| formula | method | remark | thermodynamic threshold energy at 0 K [eV] |
|---|---|---|---|
| H-atom loss on electron ionization of gaseous CoHF (products: CoF⁺ + H + 2 e⁻) | CCSD(T)//ωB97X-D3(BJ) | not checked against measurements | 11.63 |
| F-atom loss on electron ionization of gaseous WF2Cl (products: WFCl⁺ + F + 2 e⁻) | ωB97M-V//ωB97X-D3(BJ) | not checked against measurements | 13.84 |
| the gas-phase dissociative electron attachment e⁻ + BMe2(CH2tBu) → BMe(CH2tBu)⁻ + CH3 | ωB97M-V//ωB97X-D3(BJ) | not checked against measurements | 4.15 |
| dissociative ionization of gaseous PdO2 into PdO + O⁺ + 2 e⁻ by electron impact | PBE0-D3(BJ)//ωB97X-D3(BJ) | not checked against measurements; a ground state's spin is unsure | 16.45 |